Simulation summary

[Stillinger-Weber (force field)] Cd2SSe (P-4m2), P-4m2 configuration, 67% heteroatomic pairs: configurational energy (I212121 ordering taken as zero) = 0.891 meV/atom
[PBE+D3(BJ)] GaCuSSe (Ama2) (remark: doubtful: it includes the strain energy of another functional's geometry): configurational energy (I212121 ordering taken as zero) = 40.04 meV/atom